{"formula": "t-ZrO₂ (001) slab in vacuum (P42/nmc, 8 cation layers)", "case": "3.6 x 3.6 x 5.2 Å reference cell for hkl, uncovered surfaces", "xc": "r²SCAN+rVV10", "remark": "not checked against measurements", "layer-averaged bond length for cation layer 1 (layer 1 outermost, both faces averaged) [Å]": 2.055, "layer-averaged bond length for cation layer 2 (layer 1 outermost, both faces averaged) [Å]": 2.119, "layer-averaged bond length for cation layer 3 (layer 1 outermost, both faces averaged) [Å]": 2.142, "layer-averaged bond length for cation layer 4 (layer 1 outermost, both faces averaged) [Å]": 2.149}
{"formula": "surface reaction Al(C₂H₅)₃I* + TiI₃* ⟶ Al(C₂H₅)₂I* + Ti(C₂H₅)I₃* on the Al-terminated Al₃Ti(110) slab", "xc": "harmonic transition-state theory on optB88-vdW//rev-vdW-DF2", "remark": "the same calculation in rev-vdW-DF2 missed its lab check on barriers; the barrier may be too low, as DFT didn't follow the whole path", "common logarithm of the rate constant of the forward reaction in s⁻¹ per site, at 200 °C and unit coverages": 6.0, "common logarithm of the rate constant of the forward reaction in s⁻¹ per site, at 300 °C and unit coverages": 7.0, "common logarithm of the rate constant of the forward reaction in s⁻¹ per site, at 400 °C and unit coverages": 7.7, "lg(k_rev/s⁻¹) at 300 °C, site-normalised, unit coverages": 5.6}